crystal & system & theory & remark & Arrhenius activation energy for reaction from the adsorbed state (250 °C) [eV] & log10 of the forward rate constant from the adsorbed state (s⁻¹) at 250 °C & log10 of the rate constant of the reverse reaction in s⁻¹ at 250 °C & log10 of the reaction probability at 250 °C \\
\hline
clean (0001) facet of Ru & reaction BuSH → SBu* + H* (by S-H scission; BuSH = butanethiol), 1.01 nm² supercell, gas pressure 10 Pa & transition-state theory on optB88-vdW//r2SCAN+rVV10 & r2SCAN+rVV10 missed its lab check on sticking probabilities & 0.11 & 11.2 & -1.8 & 0.0 \\